Calculations on the (110) surface of tetragonal FeAl (iron monoaluminide) (space group P4/mmm) with r²SCAN (remark: on (110), next to Fe) yield a dissociative adsorption barrier of gas-phase CH$_{4}$ (r2SCAN) of 1.253 eV and a transition-state energy E$_{TS}$ for dissociative adsorption of CH$_{4}$ (r²SCAN) of 1.25 eV.